{"formula": "gas-phase reaction TaMeCl4 → TaCl4 + Me", "xc": "a collision-limit estimate on ωB97M-V//PBE0-D3(BJ)", "remark": "not checked against measurements", "log10 of an upper bound on the high-pressure rate constant in s⁻¹ at 200 °C": -6.1, "log10 of an upper bound on the high-pressure rate constant in s⁻¹ at 300 °C": -1.9, "log10 of an upper bound on the high-pressure rate constant in s⁻¹ at 400 °C": 1.1}
{"formula": "the gas-phase dissociative electron attachment e⁻ + SiFCl2Br → SiFClBr + Cl⁻", "xc": "ωB97M-V//ωB97X-D3(BJ)", "remark": "not checked against measurements", "thermodynamic threshold energy at 0 K [eV]": 1.22}
{"formula": "wurtzite-structure GaN", "case": "stress-free, single domain", "xc": "DFT-LDA", "stiffness matrix element C11 [GPa]": 366, "stiffness matrix element C12 [GPa]": 138, "stiffness matrix element C13 [GPa]": 100, "stiffness matrix element C33 [GPa]": 409, "stiffness matrix element C44 [GPa]": 96}
{"formula": "a-HfO₂ (6.7 OH/nm²)", "case": "reaction O-H* + MoCl5 → O-MoCl4* + HCl at a full inhibitor layer of aniline (bound by aniline + OH* → C6H6N* + H2O; 4.2 per nm²), slab cell with a surface area of 1.19 nm²", "xc": "HSE06-D3(BJ)//r2SCAN+rVV10", "remark": "not checked against measurements; one patch of a glass that a learned potential made; the adsorbed precursor is ionized, so this holds only at about one per cell", "activation energy from the adsorbed state [eV]": 2.34}
{"formula": "non-crystalline Si₃N₄ with 4.3 surface NH₂ and 4.3 surface NH per square nanometer", "case": "tetrakis(tert-butoxo)hafnium adsorbed on a full inhibitor layer of acetylacetone (enol) (bound by Hacac + NH2* → C5H7O2* + NH3; 3.4 per nm²), slab cell with a surface area of 1.16 nm²", "xc": "transition-state theory on r2SCAN+rVV10", "remark": "not checked against measurements; crowded by its periodic images; one patch of a glass that a learned potential made; the slab has a lower form; with estimated vibrations", "Arrhenius activation energy of molecular desorption at 250 °C [eV]": 0.89, "lg(A/s⁻¹) for desorption of the undissociated molecule, T = 250 °C": 20.8, "150 °C rate constant for desorption as the intact molecule, as log10(k/s⁻¹)": 10.2, "250 °C rate constant for desorption as the intact molecule, as log10(k/s⁻¹)": 12.2}
{"formula": "diamond cubic silicon", "case": "Ge_{Si}-Zn_{Si} associate, charge -1, spin 1/2, about Cs symmetry, nucleus: Si with 4 Si at 2.36 Å, 5.91 Å from the atom with the most spin, mean of 2 alike", "xc": "PBEsol on HSE06 geometries", "remark": "sensitive to the k-mesh", "atomic spin population (Voronoi partitioning) [electrons]": 0.013}
{"formula": "an isolated pair of neutral Ga and Sn atoms", "case": "lowest electronic state found, relative to the separate atoms", "xc": "scalar-relativistic ωB97M-V", "remark": "not checked against measurements", "interatomic potential at 0.7 Å [eV]": 730.7, "interatomic potential at 0.8 Å [eV]": 451.2, "interatomic potential at 0.9 Å [eV]": 280.4, "interatomic potential at 1 Å [eV]": 172.9, "interatomic potential at 1.1 Å [eV]": 107.6, "interatomic potential at 1.2 Å [eV]": 67.98}
{"formula": "otherwise H-covered Si(001)-2×1, with one P atom just under the site", "case": "reaction SiH2Cl2(g) → SiH2Cl* + Cl* (dissociative adsorption) at the two atoms of one dimer (bare Si and bare Si), 2.36 nm² cell", "xc": "transition-state theory on r2SCAN+rVV10", "remark": "this method missed its lab check on barriers; a lower path may exist", "log10 of the rate coefficient in s⁻¹ for crossing the barrier out of the adsorbed state at 800 °C": 10.8}